DFT results

The point defect Tc$_{Sn}$ in rutile stannic oxide in P4$_{2}$/mnm (charge 0, spin 3/2, about D2h symmetry) was studied in DD-PBE0 on HSE06 geometries, where its total net spin on oxygen atoms equals 0.51 electrons, its total net spin on tin atoms equals 0.05 electrons and its total net spin on technetium atoms equals 2.45 electrons.

The point defect Ru$_{Ti}$ in rutile (titania) (charge -1, spin 1/2, about D2h symmetry) was studied in r²SCAN on HSE06 geometries, where its total net spin on oxygen atoms equals 0.20 electrons, its total net spin on ruthenium atoms equals 0.80 electrons and its total net spin on titanium atoms equals 0.00 electrons.

Within r²SCAN on HSE06 geometries, the point defect Y$_{Zr}$ in monoclinic zirconium dioxide in P2$_{1}$/c (charge 0, spin 1/2, about C1 symmetry) (remark: a lower, rearranged state exists) is found to have a total net spin on oxygen atoms of 1.05 electrons, a total net spin on yttrium atoms of -0.01 electrons and a total net spin on zirconium atoms of -0.05 electrons.

Within r²SCAN on HSE06 geometries, a nearest-neighbor S$_{O}$–O$_{i}$ pair in low quartz (silicon dioxide) (charge +1, spin 1/2, about C1 symmetry) is found to have a total net spin on oxygen atoms of 0.34 electrons, a total net spin on sulfur atoms of 0.66 electrons and a total net spin on silicon atoms of 0.00 electrons.